tetragonal In7PdSr2 (P-4m2, no. 115) by r2SCAN → quadrupole coupling size (Pd) 20.6 MHz, highest NQR line (Pd) 6.18 MHz
HfCuZn2 (Cmcm) by r2SCAN → reflectance (450 nm) 55 %, reflectance (550 nm) 55 %, reflectance (633 nm) 55 %, reflectance (650 nm) 56 %
monoclinic UTl5S5 (C2/m, no. 12) by r2SCAN+rVV10 → electrons per atom (filled shells, S 3p) 4.5, band centre from the valence band top (filled shells, S 3p) -1.97 eV
BaGd2Te4 (Pnma) by r2SCAN+rVV10 → bulk modulus 43 GPa